First-principles data

| Formula | Space group | Case | Method | Elastic Debye temperature [K] | lab value |
|---|---|---|---|---|---|
| cinnabar-type CdTe | - | - | MACE-MPA-0 (machine-learned potential) | 173.5 | CdTe (F-43m): Debye temperature 160 K (calorimetric, limit T to 0 K) |
| VNiSi | F4̄3m | in the TaNiSi lattice | PBEsol | 472.9 | - |
| ordered CdSe₀.₅Te₀.₅ | R3̄m | - | PBEsol | 213.5 | - |
| Al3PAs2 | Imm2 | - | SevenNet-0 (machine-learned potential) | 399.5 | - |
| AlN | - | - | r²SCAN | 967.0 | Debye temperature 1150 K (wurtzite) |
| In₂GaP₃ | P3m1 | - | r²SCAN | 337.3 | - |
| BaMnSbBi | I4/mmm | - | PBE | 192.1 | - |
| ordered In₀.₂₅Ga₀.₅Al₀.₂₅Sb | Pm | - | PET-OMAD-S (machine-learned potential) | 228.9 | - |